Computed values

SnO (R-3)
functional: r2SCAN meta-GGA
theoretical density: 5.15 g/cm^3
decomposition energy ΔE_d (compound minus competing phases): 111 meV/atom
cohesive energy: 4.34 eV atom⁻¹
measured: SnO (P4/nmm): cohesive energy 4.338 eV per atom (standard enthalpy of atomisation at 298 K); SnO (tetragonal, P4/nmm): density 6.39 g/cm³

Nb2N3 (Pnma)
functional: r2SCAN meta-GGA
shear modulus μ: 150 GPa
Young's modulus: 390 GPa